Simulation summary

Compound & Symmetry & System & Theory & Distance from the Pt atom to its nearest neighbour, N (charge -1) [Å] & Displacement of the Pt atom from the lattice site (charge -1) [Å] & Distance from the Pt atom to its nearest neighbour, N (charge -2) [Å] & Displacement of the Pt atom from the lattice site (charge -2) [Å] & Distance from the Pt atom to its nearest neighbour, N (charge -3) [Å] & Displacement of the Pt atom from the lattice site (charge -3) [Å] \\
\hline
YAl3N4 & Cm, No. 8 & Pt_Y center, ordered phase of the alloy & HSE06 & 1.96 & 0.61 & 2.03 & 0.62 & 2.05 & 0.72 \\